Calculated properties

DD-r²SCAN gives substitutional Co on the Ga site (Co_Ga) in β-gallia (ground-state configuration in each charge state) (remark: the supercell may bias an open shell's anisotropy; not checked against measurements) a slope of the formation energy with tensile biaxial strain in the (001) plane (charge -1, Fermi level at the valence band top) of -85 meV/% and a slope of the formation energy with tensile strain under uniaxial stress along [100] (charge -1, Fermi level at the valence band top) of -15 meV/%.
DD-r²SCAN predicts that substitutional Mg on the Si site (Mg_Si) in quartz (silicon dioxide) (space group P3221, No. 154) (ground-state configuration in each charge state) (remark: the supercell may bias an open shell's anisotropy; not checked against measurements) has a slope of the formation energy with tensile biaxial strain in the (001) plane (charge -1, Fermi level at the valence band top) of -92 meV/%, a slope of the formation energy with tensile strain under uniaxial stress along [100] (charge -1, Fermi level at the valence band top, minimum over orientations) of -59 meV/% and a slope of the formation energy with tensile strain under uniaxial stress along [100] (charge -1, Fermi level at the valence band top, maximum over orientations) of -1 meV/%.